r2SCAN meta-GGA predicts that triclinic IrSi3As2 in No. 1 has a highest polar longitudinal optical phonon frequency of 518 cm-1. r2SCAN meta-GGA predicts that cubic MnRh2Se4 in No. 227 (at 600 K) has a median mean free path of heat carriers of 61 nm, a v_median of heat-carrying phonons of 2.2 km/s and a median phonon scattering time for heat-carrying modes of 23 ps. r2SCAN meta-GGA gives orthorhombic MgZn2O3 in No. 44 an average on-site harmonic force constant for magnesium of 220 N/m, an average on-site harmonic force constant for zinc of 176 N/m and an average on-site harmonic force constant for oxygen of 209 N/m. r2SCAN meta-GGA gives LaPd2Al3 in P6/mmm a F_vib(50 K) of 32 meV/atom, a F_vib(100 K) of 28 meV/atom, a F_vib(200 K) of 10 meV/atom, a F_vib(298 K) of -20 meV/atom, a F_vib(600 K) of -153 meV/atom and a F_vib(1000 K) of -388 meV/atom. r2SCAN meta-GGA predicts that tetragonal BaCdAsF in No. 129 has an E above hull of 0.0 meV/atom, an E_coh of 3.81 eV/atom and a density of 6.08 g/cm³. r2SCAN meta-GGA predicts that rhombohedral HfNb3O6 in No. 148 (at 300 K) has a cubic-to-harmonic force ratio in percent at classical thermal displacements of 12, a percent of heat-carrying phonon scattering due to four-phonon processes of 2 and a percentage of lattice thermal conductivity from wave-like tunnelling of 2. r2SCAN+U and HSE06 predicts that rhombohedral Mn3B7O13F in No. 161 has a high-frequency dielectric constant ε∞ of 2.77, an ionic permittivity of 3.98, a refractive index n of 1.66, a birefringence of 0.040, an optical reflectivity at photon energies below Eg of 0.062 and an electronic polarizability αe of 20.3 Å³ per formula unit. HSE06 + spin-orbit coupling gives negative charge carriers (e⁻) in orthorhombic MgCd2Se3 in No. 44 a peak thermoelectric power factor per relaxation time at room temperature of 1.6 ×10¹⁰ W/(m K² s), a peak thermoelectric power factor per relaxation time at 600 K of 4.3 ×10¹⁰ W/(m K² s) and a peak thermoelectric power factor per relaxation time at 900 K of 7.8 ×10¹⁰ W/(m K² s). r2SCAN meta-GGA gives monoclinic magnesium tungstate (MgWO4) in No. 13 (at 600 K) a cutoff frequency for 50% of the phonon heat transport in 100 nm grains of 77 cm-1 and a cutoff frequency for 90% of the phonon heat transport in 100 nm grains of 429 cm-1. r2SCAN+U+rVV10 gives orthorhombic Tl2MnF5·H2O in No. 63 an E above hull of 0.0 meV/atom, a density of 6.33 g/cm³ and a formation energy with SOC of -2.021 eV/atom. r2SCAN + spin-orbit coupling predicts that negative charge carriers (e⁻) in triclinic PbC12N4H10Cl2 in No. 2 has a S (300 K, doping 1e+18 cm⁻³) of -638 μV K⁻¹, a S (300 K, doping 1e+19 cm⁻³) of -440 μV K⁻¹, a S (300 K, doping 1e+20 cm⁻³) of -244 μV K⁻¹ and a S (300 K, doping 1e+21 cm⁻³) of -65 μV K⁻¹. r2SCAN+U+rVV10 and HSE06 gives monoclinic NH4V(NH3)O(PO4) in No. 4 (remark: signs depend on the cell's orientation) a piezoelectric coefficient d14 of -7.0 pC/N, a piezoelectric coefficient d16 of 7.6 pC/N, a piezoelectric coefficient d21 of 3.9 pC/N, a piezoelectric coefficient d22 of 0.2 pC/N, a piezoelectric coefficient d23 of -0.2 pC/N and a piezoelectric coefficient d25 of -0.5 pC/N. r2SCAN + spin-orbit coupling gives electrons in Na8CeSi6O18 in R-3m (remark: The electrons are so heavy that they may hop rather than move in bands, which the calculation assumes) a S (300 K, doping 1e+18 cm⁻³) of -728 μV K⁻¹, a S (300 K, doping 1e+19 cm⁻³) of -530 μV K⁻¹, a S (300 K, doping 1e+20 cm⁻³) of -330 μV K⁻¹ and a S (300 K, doping 1e+21 cm⁻³) of -113 μV K⁻¹. r2SCAN meta-GGA predicts that tetragonal CuCoAlSe4 in No. 91 (at 600 K) (remark: metallic, and in good metals electrons carry most of the heat; the lattice part leaves out scattering by electrons, so may be too high) has a lattice thermal conductivity of 3.7 W/m·K, a lattice thermal conductivity without isotope scattering of 3.8 W/m·K, a lattice thermal conductivity of a polycrystal with 100 nm grains of 2.4 W/m·K, a lattice component of thermal diffusivity of 1.7 mm²/s, a ρc_v of 2.14 MJ/(m³ K) and a Cv-weighted anharmonic phonon linewidth as % of frequency of 2.6. r2SCAN meta-GGA gives monoclinic KCr5S8 in No. 12 (at 600 K) a lattice thermal conductivity along the a axis of 1.3 W/m·K, a lattice thermal conductivity κl in the b direction of 3.5 W/m·K and a κL along c of 1.1 W/m·K. r2SCAN+rVV10 gives orthorhombic SrYCuTe2Se in No. 63 a single-axis rms displacement u_rms (Sr, 0 K) of 0.047 Å, a single-axis rms displacement u_rms (Y, 0 K) of 0.041 Å, a single-axis rms displacement u_rms (Cu, 0 K) of 0.055 Å, a single-axis rms displacement u_rms (Te, 0 K) of 0.039 Å and a single-axis rms displacement u_rms (Se, 0 K) of 0.042 Å.